Calculated properties

## amorphous InGaZnO₄ (quenching rate = 3 K/ps) with one O atom replaced by F, original local environment of the O site: 1 Zn at 1.96 Å, 1 Ga at 2.02 Å, 2 In at 2.19 and 2.26 Å
HSE06 (relaxed in HSE06) results
remark: a learned potential made the glass; not checked against measurements; one site in one model
transition level below conduction band (+1/-1): -0.53 eV